Simulation summary

RPBE ΔSCF on r2SCAN+rVV10 geometries gives a surface Cu atom (bonded to 9 Cu, and to Si of the adsorbate; level with the adsorbate-free surface's top heavy atom; one of 2 alike) beside reacted SiMe2Cl2 (split into C2H6ClSi (on Cu) and Cl (on Cu)) on pristine Cu(111) (coverage 1.14 per nm²) (remark: its lab check passed, but had no case like this; other products may be lower) a core-level Cu 2p3/2 binding energy (from the Fermi level, calibrated to one measured line) of 932.85 eV and a core-level Cu 2p3/2 binding-energy shift (relative to the substrate's own line) of 0.04 eV.